| crystal | space group | functional | result |
|---|---|---|---|
| V₂Nb₂SrO₁₁ | Cm | DFT-r2SCAN | percent expansion of the a axis for 1% volume expansion 0.32; Δb/b (%) per 1% ΔV/V 0.18; percent change in lattice parameter c per 1% change in volume 0.52 |
| CeAsO₄F | Pnma | r2SCAN + SOC | ratio of a-axis electrical conductivity to relaxation time at 900 K without doping 0.00028 ×10¹⁸ per Ω m s; σbb/τ at zero doping and T = 900 K 0.00017 ×10¹⁸ per Ω m s; σcc/τ at zero doping and T = 900 K 0.00017 ×10¹⁸ per Ω m s |